| Crystal | Space group | Method | Density [g/cm³] | Energy above competing phases [meV/atom] | Cohesive energy [eV/atom] |
|---|---|---|---|---|---|
| Ac3 B1 Se6 | Cmc2₁ | r2SCAN | 6.31 | 99 | 4.95 |